Calculated properties

Task: estimate the rev-vdW-DF2 result for the reaction RuO3* → RuO2* + O* on Ru(0001) precovered with 15.7 Si per nm² (1.02 nm² cell) (remark: this method puts whole depositions too far uphill; the surface itself rearranges; an adsorbed state may be short-lived; the layer is metastable).
Answer: reaction energy (each species adsorbed separately) -1.02 eV

Task: estimate the r2SCAN result for carbon on the aluminum site adjacent to an oxygen self-interstitial (C_Al–O_i) in alpha-Al2O3 (charge -3, C1 symmetry, local vibrational mode: the 2nd highest of 3, mainly a stretch of O-C) (remark: its lab check passed, but had no case like this).
Answer: isotope shift of the harmonic wavenumber (¹³C in place of ¹²C at the defect's C) -38.2 cm-1, isotope shift of the harmonic wavenumber (¹⁸O in place of ¹⁶O at the defect's O) -3.0 cm-1 and isotope shift of the harmonic wavenumber (¹⁸O in place of ¹⁶O at an O 1.27 Å from the defect's C) -27.9 cm-1